Within TASK, NaKFrSb (#164) is found to have a reciprocal of the direction-averaged inverse hole effective mass of 1.218 m0.
Within HSE06+D3, ZrHfSeO5 (#6) (-1.5% [010] uniaxial strain, lateral dimensions fixed) (remark: doubtful) is found to have a reciprocal of the direction-averaged inverse hole effective mass of 0.588 m0.
Mg8SeTe7 (#25) (+3% uniaxial strain parallel to [010]) was studied in LDA, where its reciprocal of the direction-averaged inverse hole effective mass equals 0.377 m0.
C6Br4F8N2O6 (#2) was studied in HSE06+D3(BJ) (remark: doubtful), where its reciprocal of the direction-averaged inverse hole effective mass equals 4.207 m0.